DFT results

At the DFT-PBEsol level, a Te substitutional on At (site 2 of 3) in ordered K0.8Na0.2At (space group R-3m) (on 1 of 15 sublattice sites) shows a M_tot per cell of 1 Bohr magnetons and a maximum atom-resolved spin moment of 0.680 Bohr magnetons.
At the DFT (r2SCAN) level, a Sb substitutional on Se (site 3 of 3) in ordered PbS0.625Se0.375 (space group Cm) (16.7% Sb doping) (remark: doubtful) shows a M_tot per cell of 0.172 Bohr magnetons and a maximum atom-resolved spin moment of 0.049 Bohr magnetons.
According to SCAN+rVV10, As substituting for O in RbLiO (space group Pnma) (1 in 8) has a M_tot per cell of 1 Bohr magnetons and a maximum atom-resolved spin moment of 0.334 Bohr magnetons.
According to DFT-PBEsol, a Si substitutional on Ni in trirutile-type NiTa2O6 (on 1 of 4 sublattice sites) has a M_tot per cell of 4 Bohr magnetons and a maximum atom-resolved spin moment of 1.307 Bohr magnetons.
According to r²SCAN+D3(BJ), B substituting for O in O1-NiO2 (space group P-3m1) (1 in 18) has a M_tot per cell of 1 Bohr magnetons and a maximum atom-resolved spin moment of 0.391 Bohr magnetons.
According to DFT-PBEsol, Si substituting for Ga (4-fold site) in inverse spinel CuGa2O4 (space group Imma) (1 in 8) has a M_tot per cell of 3 Bohr magnetons and a maximum atom-resolved spin moment of 0.539 Bohr magnetons.
According to N12, Sn substituting for Bi in BaAgBiSe3 (space group P21/m) (1 in 4) (remark: doubtful: the moment doesn't fit the electron count, so bands are partly filled on this k-mesh) has a M_tot per cell of 0.588 Bohr magnetons and a maximum atom-resolved spin moment of 0.100 Bohr magnetons.
According to DFT-PBEsol, a Ga substitutional on Si in gamma-Y2Si2O7 (on 1 of 8 sublattice sites) has a M_tot per cell of 1 Bohr magnetons and a maximum atom-resolved spin moment of 0.185 Bohr magnetons.
At the DFT-PBEsol level, a neutral P vacancy defect (site 2 of 4) in GaAl5P6 (space group R3) (48-atom supercell) shows a M_tot per cell of 1 Bohr magnetons and a maximum atom-resolved spin moment of 0.162 Bohr magnetons.
According to HSE06+D3(BJ), a Sb substitutional on Se (site 2 of 3) in InGa3TeSe3 (space group P3m1) (on 1 of 12 sublattice sites) (remark: doubtful) has a M_tot per cell of 0.500 Bohr magnetons and a maximum atom-resolved spin moment of 0.171 Bohr magnetons.
According to DFT-PBEsol, a Si substitutional on P (6-fold site) in KP (space group P212121) (on 1 of 16 sublattice sites) has a M_tot per cell of 1 Bohr magnetons and a maximum atom-resolved spin moment of 0.165 Bohr magnetons.
At the PBEsol+U level, a neutral O vacancy defect in BaVAsO6 (space group P312) (27-atom supercell) shows a M_tot per cell of 2 Bohr magnetons and a maximum atom-resolved spin moment of 0.961 Bohr magnetons.
At the r²SCAN+rVV10 level, Cd substituting for Fe in MnZnFe4O8 (space group F-43m) (1 in 8) shows a M_tot per cell of 44 Bohr magnetons and a maximum atom-resolved spin moment of 4.184 Bohr magnetons.
At the DFT-PBEsol level, a neutral Si vacancy in MgZnSiO4 (space group C2/m) (28-atom cell) shows a M_tot per cell of 4 Bohr magnetons and a maximum atom-resolved spin moment of 0.695 Bohr magnetons.
At the DFT (r2SCAN) level, a neutral Ag vacancy defect in Cs3AgF4 (space group Immm) (32-atom supercell) shows a M_tot per cell of 1 Bohr magnetons and a maximum atom-resolved spin moment of 0.455 Bohr magnetons.
According to DFT-PBEsol, a neutral Mn vacancy defect in MnO (space group R-3m) (28-atom supercell at -3.6% (0001) epitaxial strain) has a M_tot per cell of 3 Bohr magnetons and a maximum atom-resolved spin moment of 3.883 Bohr magnetons.
At the r²SCAN+rVV10 level, an In substitutional on Sn (next to 4 Ge) in ordered Sn0.3125Ge0.4375Si0.25 (space group P3m1) (on 1 of 15 sublattice sites) (remark: doubtful) shows a M_tot per cell of 0.001 Bohr magnetons and a maximum atom-resolved spin moment of 0.000 Bohr magnetons.
At the r²SCAN+rVV10 level, a Zn substitutional on Si (site 1 of 2) in β-FeSi2 (on 1 of 16 sublattice sites) shows a M_tot per cell of 2 Bohr magnetons and a maximum atom-resolved spin moment of 1.374 Bohr magnetons.
At the DFT (LDA) level, the neutral H interstitial in Ba2AuP (space group R-3m) (28-atom supercell) (remark: doubtful) shows a M_tot per cell of 0.001 Bohr magnetons and a maximum atom-resolved spin moment of 0.000 Bohr magnetons.
At the DFT (r2SCAN) level, a neutral As vacancy defect (site 3 of 4) in BeAs2 (space group P21/c) (48-atom supercell) shows a M_tot per cell of 1 Bohr magnetons and a maximum atom-resolved spin moment of 0.252 Bohr magnetons.
At the TASK level, Mo substituting for Mg in MgAl2O4 spinel (space group Fd-3m) (1 in 8) (remark: doubtful: the run may have ended in a false, metastable or unconverged electronic or spin state) shows a M_tot per cell of 0.007 Bohr magnetons and a maximum atom-resolved spin moment of 0.000 Bohr magnetons.
According to r²SCAN+D3(BJ)-ATM, an Ag substitutional on Pd in PdF4 (space group I41md) (on 1 of 8 sublattice sites) has a M_tot per cell of 1 Bohr magnetons and a maximum atom-resolved spin moment of 0.282 Bohr magnetons.
At the r²SCAN+D3(BJ) level, an As substitutional on C (site 5 of 8) in Zr3Si5C8 (space group P3m1) (on 1 of 24 sublattice sites) shows a M_tot per cell of 1 Bohr magnetons and a maximum atom-resolved spin moment of 0.144 Bohr magnetons.
According to r²SCAN+rVV10, a Cu substitutional on Mn in MnIn2GeO6 (space group R3) (on 1 of 4 sublattice sites) (remark: doubtful: the moment doesn't fit the electron count, so bands are partly filled on this k-mesh) has a M_tot per cell of 15.22 Bohr magnetons and a maximum atom-resolved spin moment of 4.189 Bohr magnetons.
According to r²SCAN-L, an In substitutional on Si in beta-K2SO4-type Ba2SiO4 (on 1 of 4 sublattice sites) has a M_tot per cell of 1 Bohr magnetons and a maximum atom-resolved spin moment of 0.361 Bohr magnetons.
At the SCAN+rVV10 level, Hf substituting for Cu in CuBC4N4 (space group P-43m) (1 in 4) shows a M_tot per cell of 1 Bohr magnetons and a maximum atom-resolved spin moment of 0.404 Bohr magnetons.
According to r²SCAN+D3(BJ), a P substitutional on O (site 2 of 3) in CsLi2H3O3 (space group P21/m) (8.33% P doping) has a M_tot per cell of 1 Bohr magnetons and a maximum atom-resolved spin moment of 0.113 Bohr magnetons.
According to DFT-PBEsol, a Sr substitutional on Y in M-type YTaO4 (on 1 of 4 sublattice sites) (remark: doubtful) has a M_tot per cell of 0.345 Bohr magnetons and a maximum atom-resolved spin moment of 0.046 Bohr magnetons.
At the DFT-PBEsol level, a neutral F interstitial in FrRuF6 (space group R-3m) (24-atom supercell) (remark: doubtful: the moment doesn't fit the electron count, so bands are partly filled on this k-mesh) shows a M_tot per cell of 9.067 Bohr magnetons and a maximum atom-resolved spin moment of 1.643 Bohr magnetons.
According to DFT (LDA), a neutral F interstitial in K3NaP2O6F2 (space group P-3m1) (42-atom supercell) (remark: doubtful) has a M_tot per cell of 0.002 Bohr magnetons and a maximum atom-resolved spin moment of 0.001 Bohr magnetons.
According to SCAN+rVV10, a neutral Cu vacancy in CuSO3 (space group C2/m) (30-atom cell) (remark: doubtful) has a M_tot per cell of 0.036 Bohr magnetons and a maximum atom-resolved spin moment of 0.574 Bohr magnetons.
At the DFT (r2SCAN) level, a P substitutional on Se in PbB2Se4 (space group I422) (on 1 of 16 sublattice sites) shows a M_tot per cell of 1 Bohr magnetons and a maximum atom-resolved spin moment of 0.235 Bohr magnetons.